First-principles data

Crystal, Symmetry, System, Functional, Remark, Result
Si2CGe, Cm, -, DFT (PBE), doubtful: it includes the strain energy of another functional's geometry, formation enthalpy 0.33 eV/atom
SnSiGe2, Pmn21, "(100) surface, 10.3 Å film, hydrogen-capped", DFT (PBEsol), -, computed minimum direct energy gap 0.899 eV
zinc-blende GaAs, F-43m, "Sn substituting for As, 1 in 16", DFT (PBE), doubtful: it includes the strain energy of another functional's geometry, ΔE_sub 1.48 eV
CdHg2Te3, P3m1, "(11-20) surface, 6.9 Å film", DFT (r2SCAN), -, computed minimum direct energy gap 1.226 eV
TiNbVTaO8, Pm, -, WC, doubtful: it includes the strain energy of another functional's geometry, formation enthalpy -2.75 eV/atom
Ca2MgP2O8, No. 166, -, DFT (PBE), -, conduction-band effective mass 0.45 m₀
W2Re, -, "film with its surfaces parallel to the (001) planes, thickness ≈ 13 Å, indexed as {110} in the underlying cubic cell, V substituted for the outermost W", DFT (PBEsol), -, computed energy gap 0.00 eV
In2Ga2AlAs5, R3m, "(11-20) surface, 8.4 Å film", HSEsol, -, computed energy gap 1.67 eV